According to r²SCAN+rVV10, B1-phase ZnO with Si occupying 4.17% of the cation sites and 4.17% of the cation sites vacant for charge compensation (fully relaxed, single Zn<sub>44</sub>Si<sub>2</sub>O<sub>48</sub> SQS) has an effective coordination number of Zn of 5.8, a mean bond length of zinc atoms of 2.115 angstrom, an effective coordination number of Si of 6.0, a mean bond length of silicon atoms of 1.819 angstrom, an effective coordination number of O of 5.4 and a mean bond length of oxygen atoms of 2.088 angstrom.
According to r²SCAN+rVV10, Be-substituted ZnO in the layered hexagonal phase, kept flat, with Be at 8.33% cation-site occupancy (-1% biaxial strain relative to the wurtzite phase's (0001) plane, one Zn<sub>44</sub>Be<sub>4</sub>O<sub>48</sub> SQS cell) has an effective coordination number of Zn of 3.3, a mean bond length of zinc atoms of 1.881 angstrom, an effective coordination number of Be of 3.0, a mean bond length of beryllium atoms of 1.527 angstrom, an effective coordination number of O of 2.9 and a mean bond length of oxygen atoms of 1.805 angstrom.
At the r²SCAN+rVV10 level, wurtzite ZnO doped with Y (4.17% of cation sites), charge-compensated by cation vacancies (2.08% of cation sites) (fully relaxed, single Zn<sub>45</sub>Y<sub>2</sub>O<sub>48</sub> SQS) shows an effective coordination number of Zn of 4.0, a mean bond length of zinc atoms of 1.968 angstrom, an effective coordination number of Y of 4.6, a mean bond length of yttrium atoms of 2.199 angstrom, an effective coordination number of O of 3.9 and a mean bond length of oxygen atoms of 1.973 angstrom.